First-principles data

Sb replacing Te (site 2 of 5) in monoclinic Pb5Cd2Se2Te5 [Cm, no. 8] (substitution level 1/15) was studied in r2SCAN meta-GGA (remark: doubtful: it includes the strain energy of another functional's geometry), where its substitution energy equals 1.42 eV. orthorhombic CaGa2Sn [Pnma, no. 62] was studied in PET-OMAD-S (machine-learned potential), where its lowest optical phonon at the zone centre (negative if imaginary) equals 33.83 cm⁻¹. Within DFT (PBEsol), orthorhombic FeCo2Al8 [Immm, no. 71] (remark: not the ground state) is found to have a density of states within about 0.4 eV of the Fermi level of 0.327 states/eV per atom, a spin polarisation near the Fermi level of -1.52 % and a largest spin moment on one atom of 0.810 μB. Within r2SCAN meta-GGA, SrPdSi3 [I4mm] is found to have a formation energy of -0.53 eV/atom. Within SCAN+rVV10, a neutral Sb-on-Ga antisite defect (site 2 of 4) in monoclinic InGa4AlSb6 [Pm, no. 6] (24-atom supercell, elemental reference states) (remark: doubtful: it includes the strain energy of another functional's geometry) is found to have a formation energy of 1.54 eV. Sb replacing Se in rhombohedral Pb2SeTe [R3m, no. 160] (substitution level 1/7) was studied in MGGAC (remark: doubtful), where its net spin moment of the cell equals 0.465 μB and its largest spin moment on one atom equals 0.083 μB. The (010) facet of rhombohedral CsPbAs [R3m, no. 160] (t_film = 6.5 Å) was studied in HISS, where its calculated smallest direct gap equals 0.906 eV. A two-dimensional crystal of SnMoSe4 was studied in optB86b-vdW, where its work function equals 5.52 eV.